First-principles data

formula, space group, method, result
La2Pt3Si5, Ibam, r2SCAN, "electrons per atom (filled shells, La 5d) 2.3; band centre from the Fermi level (filled shells, La 5d) -3.28 eV; electrons per atom (filled shells, La 4f) 0.2; band centre from the Fermi level (filled shells, La 4f) -2.31 eV; electrons per atom (filled shells, Pt 5d) 8.9; band centre from the Fermi level (filled shells, Pt 5d) -4.61 eV"
Ba3MgPtO6, R-3c, r2SCAN, nearest neighbours (Pt–O) 2.05 Å; nearest neighbours (Mg–O) 2.18 Å; nearest neighbours (Ba–O) 2.62 Å